CoFe₆Mn (I4/mmm) was studied in r2SCAN+rVV10 (remark: doubtful: it includes the strain energy of another functional's geometry), where its total energy with respect to the P4/mmm configuration with 0% unlike-atom pairs equals -4.250 meV atom⁻¹.